First-principles data

| crystal | symmetry | system | method | remark | axial ⁹¹Zr hyperfine coupling b (A∥ = a + 2b) [MHz] |
|---|---|---|---|---|---|
| monoclinic zirconium dioxide | - | platinum atom occupying a zirconium lattice site (PtZr), charge +2, spin 1, about C1 symmetry, nucleus: Zr with 7 O at 2.05 to 2.28 Å, 3.72 Å from the atom with the most spin | HSE06 | hardly checked against measurements for such a metal; a lower, rearranged state exists; the isotropic part lacks core polarization | -1.14 |
| ordered Hf0.5Zr0.5O2 | Pc | lanthanum–vacancy defect pair (LaHf–VO), polar orthorhombic phase, Hf and Zr in alternate (001) planes, charge -2, spin 1/2, on the O site with 2 Hf and 1 Zr at a mean 2.11 Å, about C1 symmetry, nucleus: Zr with 6 O at 2.05 to 2.38 Å, 5.06 Å from the atom with the most spin | HSE06 | hardly checked against measurements for such a metal; the orbital term is left out, and may be large; the isotropic part lacks core polarization | 1.21 |
| ZrSiO4 | I41/amd | La on Zr's site next to La on Zr's site, charge +2, spin 2, about C2 symmetry, nucleus: Zr with 8 O at 2.05 to 2.30 Å, 2.11 Å from the atom with the most spin, mean of 2 alike | HSE06 | the defect's images may have set the spin's place; the isotropic part lacks core polarization | 0.13 |